Co₃PtN (Pm-3m) by r²SCAN => magnetic energy difference ΔE = E_other − EFM (lowest-energy other order) 81 meV per magnetic atom
HgIr₂O₄ (Fd-3m) by r²SCAN => cell volume per atom 13.0 A^3/atom
Cr₂SI₃ (Ima2) by r2SCAN+rVV10 => maximum local moment m_max 3.26 μ_B, saturation magnetisation μ_0M_s 0.49 T, absolute spin polarisation at the Fermi level 100 %, magnetic energy difference ΔE = E_other − EFM (lowest-energy other order) 27 meV per magnetic atom
LuCu₅S₄ (Pm) by r²SCAN => net spin moment 0.00 μB per atom